crystal  space group  theory  result
tetragonal Zr4Ni3Al16  P4/mmm  r²SCAN  calculated energy band gap 0.00 eV
monoclinic Sc3Zr2NbN6  C2/m  r²SCAN  400–700 nm absorption cross section per volume of a sphere in water in the small-particle limit 43 μm²/μm³; 700–1350 nm absorption cross section per volume of a sphere in water in the small-particle limit 4.6 μm²/μm³
Y(SH)3  P63/m  r2SCAN with spin–orbit coupling  r2SCAN band gap with spin-orbit coupling 2.60 eV
Mg6NiAg2  P-62m  r²SCAN  width of the hyperbolic region 0.00 eV; ⟨ε2^inter⟩ (800–2500 nm) 46
trigonal SrCoAsO6  P312  r2SCAN+U shifted to the HSE06 gap  n(0) 2.39; electronic part of the relative permittivity (εel) 5.72; index of refraction n for 589 nm light 2.88; birefringence in the long-wavelength limit 0.325; 589 nm birefringence 0.662; direct optical absorption onset E_onset at 1 μm⁻¹ 2.24 eV
monoclinic Ge5Se6  C2/m  HSE  calculated energy band gap 0.00 eV
orthorhombic Pd8Bi4S  Pmm2  r²SCAN  N(EF) 0.50 per eV per atom
La3AlS6  Cmc21  r2SCAN+rVV10  pressure coefficient of the band gap dE_g/dP -25.2 meV/GPa; calculated volumetric deformation potential of the energy gap 1.61 eV; calculated logarithmic volume derivative of the minimum direct bandgap 1.61 eV; incompressibility K 63.9 GPa
tetragonal Fr2K5O2Cl3  I4/mmm  HSE  calculated direct band gap 2.19 eV; calculated electronic band gap Eg with SOC included 2.17 eV; calculated spin-orbit-corrected direct band-gap energy 2.17 eV
rhombohedral VMn4Co10Ge5  R-3m  r²SCAN  orbital-resolved DOS at EF for V 3d (eV⁻¹ per V atom) 0.75; orbital-resolved DOS at EF for Mn 3d (eV⁻¹ per Mn atom) 0.25; orbital-resolved DOS at EF for Co 3d (eV⁻¹ per Co atom) 0.23; orbital-resolved DOS at EF for Ge 4s (eV⁻¹ per Ge atom) 0.020; orbital-resolved DOS at EF for Ge 4p (eV⁻¹ per Ge atom) 0.14
tetragonal Ti5Ru4Zn  P4/mmm  r²SCAN  avg. Bader vol. (Ti) 9.6 Å^3; avg. Bader vol. (Ru) 20.1 Å^3; avg. Bader vol. (Zn) 17.6 Å^3
monoclinic Y2Ti4O11  C2/c  r2SCAN shifted to the HSE06 gap  n(0) 2.14; electronic part of the relative permittivity (εel) 4.59; index of refraction n for 589 nm light 2.20; birefringence in the long-wavelength limit 0.071; 589 nm birefringence 0.080; reciprocal dispersive power 28